formula & symmetry & system & method & remark & result \\
\hline
SrPtAs & P-6m2, hexagonal & - & r2SCAN & doubtful & room-temperature resistivity 35 micro-ohm cm \\
ordered Ta0.5Nb0.5Co3Al2 & I4/mmm, tetragonal & (001) in-plane biaxial strain of -2.25% & r2SCAN+rVV10 & - & mean atomic volume 12 Å³/atom \\